First-principles data

Compound & Symmetry & System & expt. & Method & Remark & Result \\
\hline
damiaoite (In$_2$Pt) & - & (111) in-plane biaxial strain of +1.2% & - & PBEsol & without LO-TO splitting & top optical phonon 140 cm⁻¹ \\
AlGaN$_2$ & R3m, no. 160 & ε$_{biax}$ = +2% in the (0001) plane, all other strains zero & - & B3LYP & - & calculated band gap 4.2 eV \\
Pb$_2$HfBaO$_6$ & P4mm, no. 99 & - & - & SevenNet-l3i5 (machine-learned potential) & doubtful: it relaxed to a cell whose proportions differ from the given one's by over 8%; without LO-TO splitting & top optical phonon 663 cm⁻¹ \\
Al$_2$Ca$_2$Se$_5$ & P-3m1, no. 164 & (0001) in-plane biaxial strain of +0.5% & - & MACE-MPA-0+D3(BJ) (machine-learned potential) & - & energy relative to the unstrained cell 0.346 meV/atom; mean in-plane stress, positive in tension 0.425 GPa \\
Zn$_4$ScCa & F-43m, no. 216 & at the lattice parameters of CaYZn$_4$ & - & TPSS & - & density of states within about 0.2 eV of the Fermi level 0.535 states/eV per atom \\
BaBiO3 & R3 & - & BaBiO3 (C2/m): static permittivity = 30.4 & PBEsol & - & static permittivity 22 \\
GaHgAsS & R3m, no. 160 & - & - & PBEsol & - & elastic constant C44 26.55 GPa; Poisson's ratio (Hill average) 0.302; longitudinal speed of sound in a polycrystal 3.950 km/s; transverse speed of sound in a polycrystal 2.103 km/s; elastic Debye temperature 243.1 K \\
NiYP$_2$ & I-4m2, no. 119 & - & - & PBEsol & - & resistivity times mean free path, ρλ (mean over directions) 15.66 10⁻¹⁶ Ω m²; resistivity times mean free path, ρλ (in the basal plane) 16.23 10⁻¹⁶ Ω m²; resistivity times mean free path, ρλ (along c) 14.64 10⁻¹⁶ Ω m²; Poisson's ratio (Hill average) 0.235; longitudinal speed of sound in a polycrystal 6.794 km/s; transverse speed of sound in a polycrystal 3.999 km/s \\
Zn$_2$SrGe$_2$ & P-3m1, no. 164 & - & - & r2SCAN & - & volume 23 Å³ per atom \\
MgSbO$_2$F & P2$_1$/m, no. 11 & uniaxially strained by +1% along [001] & - & LDA & - & energy relative to the unstrained cell 0.317 meV/atom; uniaxial stress, positive in tension 0.915 GPa \\
AgSc2In & P4/mmm & - & - & PET-OMat-S (machine-learned potential) & - & volume 22 Å³ per atom \\
VIr5 & P4/mmm & - & - & MACE-MPA-0 (machine-learned potential) & - & shear modulus (Hill average) 172.8 GPa; Young's modulus (Hill average) 446.5 GPa; elastic constant C11 646.3 GPa; elastic constant C12 200.6 GPa; elastic constant C13 248.2 GPa; elastic constant C33 535.0 GPa \\
KCaCoH6 & F-43m & - & - & PET-OMat-S+D3(BJ) (machine-learned potential) & - & lowest optical phonon at the zone centre (negative if imaginary) 152.4 cm⁻¹ \\
Sc$_3$GaSe$_3$Te$_3$ & Pm, no. 6 & - & - & rVV10 & - & shear modulus (Hill average) 17.48 GPa; Young's modulus (Hill average) 44.00 GPa; Poisson's ratio (Hill average) 0.259 \\
AlYSc$_2$O$_6$ & R-3, no. 148 & - & - & PBEsol & - & energy of formation -3.4 eV per atom \\
Ga$_2$Pd$_2$SrBa & P-3m1, no. 164 & - & - & PBEsol & without LO-TO splitting & top optical phonon 190 cm⁻¹ \\